DFT results

With r2SCAN, we obtain for the (111) surface of CaAgPO4 (#63) (remark: may be polar) a surface energy of 1.06 J/m².
Calculations on the (151) surface of Pd5Au (#65) with r²SCAN+rVV10 yield a surface energy of 1.96 J/m².
Calculations on the (10-1) surface of AgCuZrTe3 (#12) with r²SCAN+rVV10 yield a surface energy of 0.40 J/m².
Calculations on the (0001) surface of In3Se2 (#166) with r²SCAN+rVV10 yield a surface energy of 0.13 J/m².
With r2SCAN, we obtain for the (20-21) surface of Co7Ir (P-6m2) a surface energy of 2.43 J/m².
With r2SCAN, we obtain for the (010) surface of Zr3NbC4 (#65) a surface energy of 1.63 J/m².
With r2SCAN, we obtain for the (021) surface of Mn3Fe3(PO4)4 (#2) a surface energy of 0.61 J/m².
Calculations on the (20-1) surface of Mg3NiSi3 (#12) (spin polarization neglected) with r2SCAN yield a surface energy of 0.91 J/m².
Calculations on the (100) surface of Ag2SiTe2Se (#36) with r²SCAN+rVV10 yield a surface energy of 0.21 J/m².
With PBEsol, we obtain for the (210) surface of HfAu (#221) a surface energy of 1.82 J/m².
Calculations on the (20-1) surface of K2Sb4S7 (#15) with r²SCAN+rVV10 yield a surface energy of 0.38 J/m².
With r2SCAN, we obtain for the (100) surface of Sr3Ag6Cd5 (#71) a surface energy of 0.73 J/m².